DFT results

According to r²SCAN, SrLaAuSTe2 in Cmcm (-0.8% biaxial strain in the (001) plane) (remark: doubtful) has a mean electronic relative permittivity of 8.453 and a long-wavelength refractive index (mean over directions) of 2.907.
According to r²SCAN+D3(BJ), CsI2 in C2/m, monoclinic has a mean electronic relative permittivity of 4.060 and a long-wavelength refractive index (mean over directions) of 2.015.
At the r²SCAN+D4 level, ordered Mg0.25Zn0.75S0.75Se0.25 in Cm, monoclinic shows a mean electronic relative permittivity of 5.177 and a long-wavelength refractive index (mean over directions) of 2.275.
According to r²SCAN+D3(BJ)-ATM, Cs2SeS2 in Cmc21 has a mean electronic relative permittivity of 3.982 and a long-wavelength refractive index (mean over directions) of 1.996.
According to GGA-PBEsol, silicon dioxide (SiO2) in P6322, hexagonal (+2.25% shear deformation between [11-20] and [1-100]) (remark: doubtful: the cells may differ in a second way, such as a distortion that only some of them made, so their differences needn't come from the stated change) has a mean electronic relative permittivity of 2.178. As measured, unstrained SiO2 (amorphous) has an electronic permittivity of 2.25.
At the r²SCAN level, Rb2Na2SeTe in P4mm shows a mean electronic relative permittivity of 3.710, a long-wavelength refractive index (mean over directions) of 1.926 and a birefringence (extraordinary less ordinary index) of -0.012.
According to r²SCAN, aluminium vanadate (AlVO4) in Cmcm, orthorhombic has a mean electronic relative permittivity of 3.853 and a long-wavelength refractive index (mean over directions) of 1.963.
At the GGA-PBEsol level, Ga2O3 in Pnma (remark: doubtful: the cells may differ in a second way, such as a distortion that only some of them made, so their differences needn't come from the stated change) shows a mean electronic relative permittivity of 3.836. When Ga2O3 (β, C2/m) is measured, the electronic permittivity is 3.6.
At the r²SCAN level, Mg2TiSnO6 in R3, rhombohedral shows a mean electronic relative permittivity of 4.039, a long-wavelength refractive index (mean over directions) of 2.010 and a birefringence (extraordinary less ordinary index) of -0.187.
At the r²SCAN level, CaMgSn2O6 in R3 shows a mean electronic relative permittivity of 3.613, a long-wavelength refractive index (mean over directions) of 1.901 and a birefringence (extraordinary less ordinary index) of -0.100.
At the HLE16 level, CsGaSe2 in C2/c, monoclinic shows a mean electronic relative permittivity of 3.361 and a long-wavelength refractive index (mean over directions) of 1.833.
According to GGA-PBEsol, ZrTa3O6 in R-3 (remark: doubtful) has a mean electronic relative permittivity of 7.218 and a long-wavelength refractive index (mean over directions) of 2.687.
At the GGA-PBEsol level, ordered CuAlS1.5Te0.5 in C2, monoclinic (remark: doubtful) shows a mean electronic relative permittivity of 7.933 and a long-wavelength refractive index (mean over directions) of 2.817.
At the SG4 level, Li2Au2TiS4 in I-42m shows a mean electronic relative permittivity of 6.898 and a long-wavelength refractive index (mean over directions) of 2.626.
According to N12, PtPbF6 in R-3, rhombohedral (fixed PdPbF6 cell) has a mean electronic relative permittivity of 3.129 and a long-wavelength refractive index (mean over directions) of 1.769.
At the r²SCAN+D3(BJ)-ATM level, ordered In2Si1.5Ge0.5O7 in R-3m, rhombohedral shows a mean electronic relative permittivity of 3.977, a long-wavelength refractive index (mean over directions) of 1.994 and a birefringence (extraordinary less ordinary index) of -0.021.
At the GGA-PBEsol level, ScAg3As2O8 in C2/m, monoclinic (+3% uniaxial strain parallel to [010]) (remark: doubtful) shows a mean electronic relative permittivity of 4.769 and a long-wavelength refractive index (mean over directions) of 2.184.
At the GGA-PBEsol level, Si7Ge5P16 in P1 (remark: doubtful) shows a mean electronic relative permittivity of 17.56 and a long-wavelength refractive index (mean over directions) of 4.190.
According to r²SCAN, CaTiF6 in Fm-3m (+1% uniaxial strain along [110]) has a mean electronic relative permittivity of 2.048 and a long-wavelength refractive index (mean over directions) of 1.431.
According to GGA-PBEsol, Rb2NaAgTiSe4 in C222, orthorhombic (under 8 GPa) (remark: doubtful) has a mean electronic relative permittivity of 6.130 and a long-wavelength refractive index (mean over directions) of 2.476.
According to r²SCAN+D3(BJ)-ATM, Rb2NbSeBr3F2 in Fmm2, orthorhombic has a mean electronic relative permittivity of 3.115 and a long-wavelength refractive index (mean over directions) of 1.765.
At the GGA-PBEsol level, ordered InSi0.5Ge0.5O3 in P31m, trigonal shows a mean electronic relative permittivity of 3.978, a long-wavelength refractive index (mean over directions) of 1.995 and a birefringence (extraordinary less ordinary index) of 0.078.
At the LDA level, BaSrOsH6 in F-43m, cubic shows a mean electronic relative permittivity of 4.677, a long-wavelength refractive index (mean over directions) of 2.163 and a birefringence (extraordinary less ordinary index) of 0.000.
According to GGA-PBEsol, Mg3HfTi2N6 in C2/m, monoclinic (remark: doubtful) has a mean electronic relative permittivity of 10.57 and a long-wavelength refractive index (mean over directions) of 3.252.